DFT results

According to r²SCAN+rVV10//rev-vdW-DF2, the CH3C(CH3)N + O → CH3C(CH2)N + OH reaction with all species adsorbed on Co(0001) (remark: not checked against measurements) has a reaction energy with each species adsorbed separately of -0.11 eV.